Q: What does r2SCAN+rVV10 give for CdZnTeSe in R3m?
A: The energy spacing of the two uppermost valence bands is 0.00 eV.

Q: What does r2SCAN+rVV10 give for KAuI6 in P-1?
A: The energy spacing of the two uppermost valence bands is 0.10 eV.

Q: What does r2SCAN give for Ag2H2P2O7 in Fddd, no. 70?
A: The energy spacing of the two uppermost valence bands is 0.00 eV.

Task: estimate the r2SCAN result for Ac2MgH8 in Imm2, no. 44.
Answer: energy spacing of the two uppermost valence bands 0.36 eV